DFT results

Crystal; Space group; System; Method; Mean surface energy γ [J m-2]; Average isotropic surface stress (positive = tensile) [N/m]
C15 Cu2Mg; -; (111)-oriented surface, terminated by a half-occupied layer of Mg, with Cu beneath and, on the other side, terminated by a half-occupied layer of Mg, with 3 Cu beneath; r²SCAN; 1.43; 0.8
Au2InGa2; P63/mmc; (10-11) surface, ending in InGa over Au and, on the other side, ending in Au over Ga; r²SCAN; 0.86; 0.2
CaCu5-type Cu5Y; -; (10-11)-oriented surface, YCu2-terminated, with Cu beneath and, on the other side, Cu-terminated, with Cu and Cu beneath; r²SCAN; 1.64; 1.2
GaAg3Ba4; Pmm2; (001)-oriented surface, Ba-terminated, with Ga beneath and, on the other side, Ba-terminated, with Ag beneath; r²SCAN; 0.32; 0.7
Mn5GeB2; I4/mcm; (001) surface, ending in Ge over 2 Mn and, on the other side, ending in 2 Mn over MnB2; r²SCAN; 1.67; 1.1
quadruple perovskite Ru4Cu3PrO12; -; (100)-oriented surface, terminated by PrCu2O4 (out of PrCu3O4), with 2 O beneath and, on the other side, terminated by Cu (out of PrCu3O4), with 2 O beneath; r²SCAN; 1.59; 0.6
Bi11Ba13O36; P-1; (-121)-oriented surface, terminated by Ba2O (out of Ba12O10), with O beneath and, on the other side, terminated by Ba10O9 (out of Ba12O10), with O beneath; r²SCAN; 0.74; 0.1
Cu2EuKTe4; P4mm; (001)-oriented surface, terminated by a half-occupied layer of K, with 2 Te beneath and, on the other side, terminated by a half-occupied layer of K, with Te beneath; r²SCAN+rVV10; 0.46; -0.1